Simulation summary

compound; symmetry; case; experimental value; theory; remark; top optical phonon [cm-1]
TiMnIrPt; Pmmm, orthorhombic; -; -; DFT (r2SCAN); "doubtful; without LO-TO splitting"; 263
LiGe2P3; Imm2, orthorhombic; -; -; hybrid DFT (HSE06); without LO-TO splitting; 465
In4P2AsSb; Pmm2, orthorhombic; -; -; PET-OMat-S (machine-learned potential); without LO-TO splitting; 287
Ga2AlAs3; I-4m2, tetragonal; (001) in-plane biaxial strain of -1.2%; -; GFN1-xTB (tight binding); without LO-TO splitting; 343
ZrGa6; Fm-3m, cubic; -; -; hybrid DFT (HSE06); without LO-TO splitting; 259
Ca2MgAg4Cd3; P-4m2, tetragonal; -; -; PET-MAD-S 1.6 (machine-learned potential); without LO-TO splitting; 218
Fe2Pd3Ni3; Pmmm; -; -; MACE-MPA-0 (machine-learned potential); without LO-TO splitting; 231
YTaO4; P-4m2; at 5 GPa; YTaO4 (M fergusonite (monoclinic)) at ambient pressure: highest zone-centre phonon = 825 cm⁻¹ (Raman-active modes only, Raman spectroscopy); DFT (r2SCAN); without LO-TO splitting; 696
Cs3MoO3Br3; R3, rhombohedral; -; -; PET-MAD-S 1.6+D3(BJ) (machine-learned potential); without LO-TO splitting; 913
Pt3CoGe4; Pm; -; -; DFT-PBEsol; without LO-TO splitting; 281
CsKGe2H6; Pm, monoclinic; -; -; PET-OMat-S (machine-learned potential); without LO-TO splitting; 1714
AuCu2Ag; P4/mmm, tetragonal; -; -; PET-OMat-S (machine-learned potential); without LO-TO splitting; 194
Ni2CuAl5; P2, monoclinic; -; -; SevenNet-l3i5 (machine-learned potential); without LO-TO splitting; 447
Pd5PbSb; P4/mmm, tetragonal; -; -; PET-OMAD-S (machine-learned potential); without LO-TO splitting; 209
In3Ga4BN8; P3m1, trigonal; -; -; PET-OMAD-S (machine-learned potential); without LO-TO splitting; 1100
Hg2SnSiP4; I-4, tetragonal; -; -; DFT-PBEsol; without LO-TO splitting; 447
Mo2IrCo5; Amm2, orthorhombic; -; -; PET-OMat-S (machine-learned potential); without LO-TO splitting; 271
C4Cl3CoO4Pb; R3, rhombohedral; in the unit cell of C4Cl3CoO4Sn; -; HSE06+D3; without LO-TO splitting; 2236
Ti2NiCd5; I4/mmm, tetragonal; -; -; MACE-MPA-0 (machine-learned potential); without LO-TO splitting; 189
Ti2MnPt2CuAl2; P-4m2, tetragonal; -; -; DFT-PBEsol; without LO-TO splitting; 352
Sc3GaN2; P63/mmc; -; -; PET-OMat-S (machine-learned potential); without LO-TO splitting; 534
Na4ZnAs2; R-3m; -; -; PET-MAD-S 1.6+D3(BJ) (machine-learned potential); without LO-TO splitting; 346
Sb2S2Se; R3m; -; -; PET-OMAD-S+D3(BJ) (machine-learned potential); without LO-TO splitting; 268
Nb8Fe; Fmmm, orthorhombic; -; -; MEAM (force field); without LO-TO splitting; 184
Hg2GaAlCl4; Cm; -; -; PET-OMat-S (machine-learned potential); without LO-TO splitting; 471
Nb2VCr; P4/mmm, tetragonal; -; -; DFT-PBEsol; without LO-TO splitting; 270
Hg2SnGeSb3P; P1, triclinic; -; -; PET-MAD-S 1.6 (machine-learned potential); without LO-TO splitting; 322
cesium uranate (Cs2UO4); I4/mmm, tetragonal; (001) in-plane biaxial strain of +1.5%; -; r²SCAN+D3(BJ); without LO-TO splitting; 683
hexagonal hafnium diboride; -; +1% [0001] uniaxial strain; -; DFT-PBEsol; without LO-TO splitting; 829
Hf2MnIn; P4/mmm, tetragonal; -; -; AM05; without LO-TO splitting; 194
BiGaSeO6; P312, trigonal; -; -; DFT-PBEsol; without LO-TO splitting; 669
GaAl3P4; Pmm2; +0.75% biaxial strain in the (100) plane; -; DFT-PBEsol; without LO-TO splitting; 435